Calculations on Ag2InGa4 [C2/m] with vdW-DF3-opt1 (remark: doubtful: it includes the strain energy of another functional's geometry) yield an enthalpy of formation of 0.06 eV/atom. Calculations on ordered Hf2.5Zr0.5Rh2 [P4/mmm, no. 123] with r2SCAN meta-GGA yield an enthalpy of formation of -0.74 eV/atom. With DFT-LDA, we obtain for Ag5InF8 [C2/m, no. 12] (remark: doubtful: it includes the strain energy of another functional's geometry) an enthalpy of formation of -1.46 eV/atom. Calculations on Au2Ag6Sb [Immm, no. 71] with HSE06 hybrid DFT yield an enthalpy of formation of -0.01 eV/atom. With HSE06 hybrid DFT, we obtain for Hf6GeSi [Pm-3] an enthalpy of formation of -0.20 eV/atom. With rMS-RPBEl, we obtain for Pb3HgTe4 [P4/mmm, no. 123] an enthalpy of formation of -0.26 eV/atom. Calculations on TaW3Te8 [P-6m2, no. 187] with r2SCAN+rVV10 yield an enthalpy of formation of -0.15 eV/atom. With DFT (PBEsol), we obtain for TiPdSi [P4/nmm, no. 129] an enthalpy of formation of -0.54 eV/atom. With DFT (PBEsol), we obtain for CaY2Au2AgIn3 [Imm2] an enthalpy of formation of -0.69 eV/atom. With PBEsol+D3(BJ), we obtain for Si3CO8 [C2] (remark: doubtful: it includes the strain energy of another functional's geometry) an enthalpy of formation of -2.25 eV/atom. With DFT (PBEsol), we obtain for Mg3Se2S [Pm, no. 6] an enthalpy of formation of -1.28 eV/atom. With BEEF-vdW, we obtain for Ti2Fe2Rh2ZnAl [P-4m2, no. 115] an enthalpy of formation of -0.56 eV/atom. Calculations on SiGe3N4O2 [P1, no. 1] with DFT-LDA (remark: doubtful: it includes the strain energy of another functional's geometry) yield an enthalpy of formation of -1.14 eV/atom. With HSE06+D3(BJ), we obtain for Hf5S2Se4Te4 [P3m1, no. 156] (remark: doubtful: it includes the strain energy of another functional's geometry) an enthalpy of formation of -1.35 eV/atom. With r2SCAN meta-GGA, we obtain for HoFe3Cu2 [P6/mmm] an enthalpy of formation of 0.02 eV/atom. With r2SCAN+rVV10, we obtain for CrNi5 [Cmmm, no. 65] (remark: doubtful: it includes the strain energy of another functional's geometry) an enthalpy of formation of 0.04 eV/atom.